r²SCAN+U shifted to the HSE06 gap gives NaCoCl$_4$ (P-1) a refractive index at 589 nm (nearly perpendicular to the ac plane) of 2.04, a refractive index at 589 nm (at 48° from a) of 2.19 and a refractive index at 589 nm (at 36° from c) of 2.38.
r²SCAN+rVV10 shifted to the HSE06 gap predicts that Sr$_3$CaN$_2$I$_2$ (Cm) has a refractive index at 589 nm (along c) of 2.32, a refractive index at 589 nm (along b) of 2.32 and a refractive index at 589 nm (perpendicular to the bc plane) of 2.39.